Simulation summary

formula	case	method	remark	result
hydroxylated α-cristobalite SiO₂(101) (single silanols, 4.9 OH/nm²)	Hf atom (in Br3Hf; bonded to 3 Br, and to 2 O of the surface) of the adsorbed product of the step O-H* + HfBr4 → O-HfBr3* + HBr, coverage 0.61 per nm²	HSE06 ΔSCF on r2SCAN+rVV10 geometries	its lab check passed, but had no case like this; its calibration, in a metal, may not carry over; the product may have lower forms; less sure for a transition metal in a compound	core-level Hf 4f7/2 binding energy (from the vacuum level of the adsorbate-free surface, calibrated to one measured line) 23.12 eV
a-Si₃N₄ (NH₂ areal density = 4.3 nm⁻², NH areal density = 4.3 nm⁻²)	etch step (*N)3Si(NH2) + HF(g) + NH3(g) → (*N)3SiF + NH3(g) + NH3(g) (HF replacing NH2, with NH3 as the proton's relay), at the Si that starts bonded to N at 1.72, N at 1.75, N at 1.77 and N at 1.77 Å, whose 1.72 Å bond breaks, 1.16 nm² cell	r2SCAN+rVV10	a lower adsorbed state, with the proton already passed, may exist; a proton is already shared or passed in the adsorbed state; one patch of a glass that a learned potential made; one site of one small amorphous model; the surface is metastable, as it has a lower form	zero-point correction to the activation barrier (from the adsorbed state) -0.03 eV; zero-point correction to the co-adsorption energy of both molecules before reaction 0.20 eV
amorphous TiO2 with 4.1 OH per nm²	reaction O-H* + HfCp(OMe)3 → O-Hf(C5H5)(OMe)2* + MeOH (HfCp(OMe)3 = (cyclopentadienyl)trimethoxohafnium), 1.46 nm² cell	HSE06-D3(BJ)//r2SCAN+rVV10	not checked against measurements; one patch of a glass that a learned potential made	reaction energy (from the separated reactants to the adsorbed products) -2.39 eV; reaction energy (from the separated reactants to the separated products) -1.21 eV; desorption energy of the gaseous product 1.19 eV
surface step Mo(CH₂CHCH₂)* + O* → Mo(CH₂CCH₂)* + OH* on the (321) face of molybdenum	-	r2SCAN+rVV10//rev-vdW-DF2	the same calculation in rev-vdW-DF2 missed its lab check	activation barrier from the separately adsorbed reactants 1.71 eV